## Y3N2 (R-3m), (0001) surface
r²SCAN results
electron work function: 3.54 eV

## Hf6Fe5Cu (Immm)
r²SCAN results
compression modulus: 149 GPa

## Nb5 Sb4 (I4/m, No. 87)
r²SCAN results
E_f: -0.37 eV atom⁻¹

## N1 P3 Sr6 (Ia-3, No. 206)
r²SCAN results
shear modulus of elasticity: 16 GPa
elastic modulus (E): 42 GPa

## GdZrF7 (P21), (001) surface
r2SCAN+rVV10 results
specific surface energy: 0.37 J m⁻²

## Ca1 O4 Sr1 (C2/m, No. 12)
r²SCAN results
shear modulus of elasticity: 25.3 GPa
elastic modulus (E): 69.5 GPa

## La2 O5 Pd2 (P42/m, No. 84), (100)-oriented surface
r2SCAN+rVV10 results
valence band maximum below the vacuum level: 4.67 eV

## Al1 Bi1 S2 (P2/c, No. 13)
r²SCAN results
volume per atom: 22.0 Å3/atom

## Mg2Al2S5 (P-3m1)
r2SCAN+rVV10 results
net spin moment: 0.00 Bohr magnetons per atom

## B4 Ba1 S7 (Pmn21, No. 31)
G₀W₀@r2SCAN, before the exciton results
computed QP gap E_g (G₀W₀, no e–h interaction): 4.25 eV

## La5Cu6 (Cmmm)
r²SCAN results
remark: the magnetic order is undecided
maximum atomic magnetic moment μ_max: 0.10 μB
magnetization: 0.05 T
spin polarization ratio at the Fermi energy (absolute value): 0.00 %

## Ca3 Co2 O7 (Cmc21, No. 36)
r²SCAN results
volume per atom: 10.8 Å3/atom

## LiNi2Rh (Cmmm)
r²SCAN results
E_f: -0.04 eV atom⁻¹

## Ba3 O13 V4 (C2/c, No. 15)
r2SCAN+U results
E_f: -2.85 eV atom⁻¹

## Bi2 Ca1 Rh1 (P4/nmm, No. 129)
r²SCAN results
calculated density: 9.02 g/cm^3
ΔE vs. competing phases: 30 meV per atom
E_coh per atom: 3.56 eV atom⁻¹
N(E_F): 0.50 per eV per atom

## Co5 Fe1 Ga2 (I4/mmm, No. 139), (100)-oriented surface
r²SCAN results
electron work function: 4.78 eV